Simulation summary

Cu₄MgS₃Te₂ in R3m; DFT-LDA; formation energy from the elements: -0.3 eV/atom
Cs3Br2Cl in Cmcm; DFT (PBEsol); formation energy from the elements: -1.9 eV/atom
Bi₂Ca₂Ba in P-3m1; DFT (PBEsol); formation energy from the elements: -0.9 eV/atom
NbSi₃CGe₃ in Pmm2; HSE06 hybrid DFT; formation energy from the elements: 0.3 eV/atom